* (110) Sr$_2$Ca$_2$As$_2$O surface (#139), a half-occupied layer of Ca termination above Sr$_2$As$_2$O: r2SCAN+rVV10 surface LUMO depth below the bulk conduction band minimum 0.12 eV, direction-averaged surface stress (tensile positive) 0.5 N/m
* Re3S4Br (P21/c), (001) surface, ending in Br over S, ReS2 and 2 Re: r²SCAN surface LUMO depth below the bulk conduction band minimum 0.36 eV, direction-averaged surface stress (tensile positive) 0.0 N/m
* LiSrP (P63/mmc), (10-11) surface, ending in half a plane of Sr over Li: r²SCAN surface LUMO depth below the bulk conduction band minimum 0.46 eV, direction-averaged surface stress (tensile positive) 1.0 N/m
* (100) Ag$_2$CuVTe$_4$ surface (#111), a half-occupied layer of Ag termination above 2 Te: r2SCAN+rVV10 surface LUMO depth below the bulk conduction band minimum 0.13 eV, direction-averaged surface stress (tensile positive) 0.2 N/m
* (110) V$_2$SiO$_4$ surface (#62), 2 O termination above SiO: r2SCAN+U surface LUMO depth below the bulk conduction band minimum 1.14 eV, direction-averaged surface stress (tensile positive) 1.2 N/m
* (010) Ca$_2$VN$_3$ surface (#15), 2 Ca termination above 2 N: r²SCAN surface LUMO depth below the bulk conduction band minimum 0.12 eV, direction-averaged surface stress (tensile positive) 1.0 N/m
* (001) double perovskite strontium copper tellurate surface, a half-occupied layer of Sr termination above O: r²SCAN surface LUMO depth below the bulk conduction band minimum 0.17 eV, direction-averaged surface stress (tensile positive) -0.7 N/m
* (100) BaSm$_2$PtO$_5$ surface (#127), Sm termination above 2 O: r²SCAN (remark: The ionisation energy lies outside the usual range, so it may be wrong; 4f levels left out) surface LUMO depth below the bulk conduction band minimum 2.28 eV, direction-averaged surface stress (tensile positive) 0.4 N/m
* CaCoTe2O8 (Cmmm), (111) surface, ending in half a plane of CoO2 over O: r2SCAN+U surface LUMO depth below the bulk conduction band minimum 0.76 eV, direction-averaged surface stress (tensile positive) -0.7 N/m
* CaZr4(PO4)6 (R-3), (0001) surface, ending in Zr over 3 O: r²SCAN surface LUMO depth below the bulk conduction band minimum 0.26 eV, direction-averaged surface stress (tensile positive) 2.6 N/m
* (001) vanadium pentoxide surface (#62), V termination above 2 O (out of VO$_2$), O, V (out of VO$_2$) and 2 O: r2SCAN+rVV10 surface LUMO depth below the bulk conduction band minimum 0.14 eV, direction-averaged surface stress (tensile positive) -0.7 N/m
* BaMgNiF6 (P-31c), (10-10) surface, ending in Ni (out of MgNi) over half a plane of F, half a plane of F, Mg (out of MgNi) and Ba2F4: r2SCAN+U surface LUMO depth below the bulk conduction band minimum 1.63 eV, direction-averaged surface stress (tensile positive) 0.3 N/m